Ti₂Pt₃Zn (C2/m, No. 12), (100) facet, film 8.2 angstroms in thickness by HSE12 => computed band gap 0.00 eV